DFT results

Crystal	Space group	Method	Result
CaTi4Se8	R-3m	r²SCAN	field gradient Vzz (Ca) -1.10 ×10²¹ V/m²; field gradient's asymmetry (Ca) 0.00; quadrupole coupling size (Ca) 1.08 MHz; highest NQR line (Ca) 0.232 MHz
CaYCuS3	Pnma	r²SCAN	field gradient Vzz (Ca) -0.97 ×10²¹ V/m²; field gradient's asymmetry (Ca) 0.46; quadrupole coupling size (Ca) 0.955 MHz; highest NQR line (Ca) 0.200 MHz; field gradient Vzz (Y) 2.47 ×10²¹ V/m²; field gradient's asymmetry (Y) 0.34
YCoGa2	Cmmm	r²SCAN	field gradient Vzz (Y) 3.79 ×10²¹ V/m²; field gradient's asymmetry (Y) 0.19; field gradient Vzz (Co) -5.27 ×10²¹ V/m²; field gradient's asymmetry (Co) 0.28; quadrupole coupling size (Co) 53.6 MHz; highest NQR line (Co) 11.4 MHz
Ca2CuIrN2	Pmmm	r²SCAN	field gradient Vzz (Ca) 3.35 ×10²¹ V/m²; field gradient's asymmetry (Ca) 0.08; quadrupole coupling size (Ca) 3.31 MHz; highest NQR line (Ca) 0.708 MHz; field gradient Vzz (Cu) -9.55 ×10²¹ V/m²; field gradient's asymmetry (Cu) 0.52
Y2MgNi2	P4/mbm	r²SCAN	field gradient Vzz (Y) 4.50 ×10²¹ V/m²; field gradient's asymmetry (Y) 0.09; field gradient Vzz (Mg) 0.82 ×10²¹ V/m²; field gradient's asymmetry (Mg) 0.00; quadrupole coupling size (Mg) 3.92 MHz; highest NQR line (Mg) 1.18 MHz
LaRhAl2	Cmcm	r²SCAN	field gradient Vzz (La) 10.5 ×10²¹ V/m²; field gradient's asymmetry (La) 0.28; quadrupole coupling size (La) 52.2 MHz; highest NQR line (La) 11.1 MHz; field gradient Vzz (Rh) 14.7 ×10²¹ V/m²; field gradient's asymmetry (Rh) 0.20
Li4Ti3S8	R-3m	r²SCAN	field gradient Vzz (Ti) 2.31 ×10²¹ V/m²; field gradient's asymmetry (Ti) 0.26; quadrupole coupling size (Ti) 13.8 MHz; highest NQR line (Ti) 2.93 MHz
Ra2EuB6O12	R-3	r²SCAN	field gradient Vzz (Ra) 25.9 ×10²¹ V/m²; field gradient's asymmetry (Ra) 0.00; field gradient Vzz (Eu) -16.0 ×10²¹ V/m²; field gradient's asymmetry (Eu) 0.00; quadrupole coupling size (Eu) 350 MHz; highest NQR line (Eu) 105 MHz
LaY2Ru2	P4/mbm	r²SCAN	field gradient Vzz (Ru) -5.02 ×10²¹ V/m²; field gradient's asymmetry (Ru) 0.47; quadrupole coupling size (Ru) 55.8 MHz; highest NQR line (Ru) 16.1 MHz
TaNb14Rh	Cmmm	r²SCAN	field gradient Vzz (Ta) 19.2 ×10²¹ V/m²; field gradient's asymmetry (Ta) 0.43; quadrupole coupling size (Ta) 1472 MHz; highest NQR line (Ta) 309 MHz; field gradient Vzz (Rh) 2.28 ×10²¹ V/m²; field gradient's asymmetry (Rh) 0.05
Sr2Cu3Ge5	Ibam	r²SCAN	field gradient Vzz (Sr) 2.08 ×10²¹ V/m²; field gradient's asymmetry (Sr) 0.33; quadrupole coupling size (Sr) 15.4 MHz; highest NQR line (Sr) 2.54 MHz
Y6PtAs2Te3	C2/m	r2SCAN+rVV10	field gradient Vzz (As) 0.98 ×10²¹ V/m²; field gradient's asymmetry (As) 0.53; quadrupole coupling size (As) 7.35 MHz; highest NQR line (As) 3.85 MHz
La2Ru2Ga2B	C2/m	r²SCAN	field gradient Vzz (B) -1.63 ×10²¹ V/m²; field gradient's asymmetry (B) 0.21; quadrupole coupling size (B) 1.60 MHz; highest NQR line (B) 0.807 MHz
Rb3CaMg2F9	P-3m1	r²SCAN	field gradient Vzz (Ca) -0.68 ×10²¹ V/m²; field gradient's asymmetry (Ca) 0.00; quadrupole coupling size (Ca) 0.673 MHz; highest NQR line (Ca) 0.144 MHz; field gradient Vzz (Mg) 0.081 ×10²¹ V/m²; field gradient's asymmetry (Mg) 0.00
VMnRu4Si2	R-3m	r²SCAN	field gradient Vzz (V) -0.07 ×10²¹ V/m²; field gradient's asymmetry (V) 0.00; quadrupole coupling size (V) 0.094 MHz; highest NQR line (V) 0.020 MHz; field gradient Vzz (Mn) 0.07 ×10²¹ V/m²; field gradient's asymmetry (Mn) 0.00
Hf3Ru3GeAs2	P-62m	r²SCAN	field gradient Vzz (As) -2.96 ×10²¹ V/m²; field gradient's asymmetry (As) 0.00; quadrupole coupling size (As) 22.3 MHz; highest NQR line (As) 11.1 MHz
BaLaPd2	P21/m	r²SCAN	field gradient Vzz (Ba) -6.43 ×10²¹ V/m²; field gradient's asymmetry (Ba) 0.51; quadrupole coupling size (Ba) 36.7 MHz; highest NQR line (Ba) 19.1 MHz; field gradient Vzz (La) 4.52 ×10²¹ V/m²; field gradient's asymmetry (La) 0.48
YSc2Ag4Si4	Immm	r²SCAN	field gradient Vzz (Y) -3.54 ×10²¹ V/m²; field gradient's asymmetry (Y) 0.81; field gradient Vzz (Sc) 1.74 ×10²¹ V/m²; field gradient's asymmetry (Sc) 0.06; quadrupole coupling size (Sc) 9.26 MHz; highest NQR line (Sc) 1.98 MHz
Sc6As2P3S	C2/m	r²SCAN	field gradient Vzz (As) 0.24 ×10²¹ V/m²; field gradient's asymmetry (As) 0.63; quadrupole coupling size (As) 1.83 MHz; highest NQR line (As) 0.976 MHz; field gradient Vzz (S) -0.80 ×10²¹ V/m²; field gradient's asymmetry (S) 0.17
SrPd3Tl2	P6/mmm	r²SCAN	field gradient Vzz (Sr) 1.74 ×10²¹ V/m²; field gradient's asymmetry (Sr) 0.00; quadrupole coupling size (Sr) 12.9 MHz; highest NQR line (Sr) 2.14 MHz; field gradient Vzz (Pd) -4.52 ×10²¹ V/m²; field gradient's asymmetry (Pd) 0.29
BaSnF4	Cmcm	r²SCAN	field gradient Vzz (Ba) -8.73 ×10²¹ V/m²; field gradient's asymmetry (Ba) 0.34; quadrupole coupling size (Ba) 49.8 MHz; highest NQR line (Ba) 25.4 MHz; field gradient Vzz (Sn) -25.9 ×10²¹ V/m²; field gradient's asymmetry (Sn) 0.16
CaC2O4	C2/m	r²SCAN	field gradient Vzz (Ca) -1.83 ×10²¹ V/m²; field gradient's asymmetry (Ca) 0.17; quadrupole coupling size (Ca) 1.81 MHz; highest NQR line (Ca) 0.386 MHz
Y3ZnGa3Sn2	P-62m	r²SCAN	field gradient Vzz (Ga) -3.96 ×10²¹ V/m²; field gradient's asymmetry (Ga) 0.93; quadrupole coupling size (Ga) 16.4 MHz; highest NQR line (Ga) 9.28 MHz; field gradient Vzz (Sn) -15.8 ×10²¹ V/m²; field gradient's asymmetry (Sn) 0.00
Y4CoSn8	Pmm2	r²SCAN	field gradient Vzz (Co) -2.14 ×10²¹ V/m²; field gradient's asymmetry (Co) 0.70; quadrupole coupling size (Co) 21.8 MHz; highest NQR line (Co) 4.42 MHz
CrAuSn4	P4/mcc	r²SCAN	field gradient Vzz (Cr) -1.73 ×10²¹ V/m²; field gradient's asymmetry (Cr) 0.00; quadrupole coupling size (Cr) 6.27 MHz; highest NQR line (Cr) 3.13 MHz; field gradient Vzz (Sn) -13.8 ×10²¹ V/m²; field gradient's asymmetry (Sn) 0.13
CaZrSb2	R-3m	r2SCAN+rVV10	field gradient Vzz (Ca) 0.23 ×10²¹ V/m²; field gradient's asymmetry (Ca) 0.00; quadrupole coupling size (Ca) 0.228 MHz; highest NQR line (Ca) 0.049 MHz; field gradient Vzz (Zr) -2.74 ×10²¹ V/m²; field gradient's asymmetry (Zr) 0.00
Ta2WB2	P4/mbm	r²SCAN	field gradient Vzz (Ta) -11.7 ×10²¹ V/m²; field gradient's asymmetry (Ta) 0.27; quadrupole coupling size (Ta) 895 MHz; highest NQR line (Ta) 190 MHz; field gradient Vzz (W) 2.09 ×10²¹ V/m²; field gradient's asymmetry (W) 0.00
LiCeEuSe3	Cmcm	r2SCAN+rVV10	field gradient Vzz (Li) 0.033 ×10²¹ V/m²; field gradient's asymmetry (Li) 0.66; quadrupole coupling size (Li) 0.032 MHz; highest NQR line (Li) 0.017 MHz; field gradient Vzz (Eu) -8.00 ×10²¹ V/m²; field gradient's asymmetry (Eu) 0.52
CsTl3U2Te6	C2/m	r2SCAN+rVV10	field gradient Vzz (Cs) -9.03 ×10²¹ V/m²; field gradient's asymmetry (Cs) 0.71; quadrupole coupling size (Cs) 0.749 MHz; highest NQR line (Cs) 0.152 MHz
RaC2O4·H2O	C2/m	r²SCAN	field gradient Vzz (Ra) 5.43 ×10²¹ V/m²; field gradient's asymmetry (Ra) 0.52; field gradient Vzz (H) 3.64 ×10²¹ V/m²; field gradient's asymmetry (H) 0.09; quadrupole coupling size (H) 0.252 MHz; highest NQR line (H) 0.194 MHz
Rb2PaI4Br2	C2/m	r2SCAN+rVV10	field gradient Vzz (Rb) -1.83 ×10²¹ V/m²; field gradient's asymmetry (Rb) 0.05; quadrupole coupling size (Rb) 5.89 MHz; highest NQR line (Rb) 2.95 MHz; field gradient Vzz (I) 6.71 ×10²¹ V/m²; field gradient's asymmetry (I) 0.86
Cu2CoGaO4	P-3m1	r2SCAN+U	field gradient Vzz (Cu) -7.88 ×10²¹ V/m²; field gradient's asymmetry (Cu) 0.00; quadrupole coupling size (Cu) 41.9 MHz; highest NQR line (Cu) 21.0 MHz; field gradient Vzz (Co) -0.54 ×10²¹ V/m²; field gradient's asymmetry (Co) 0.00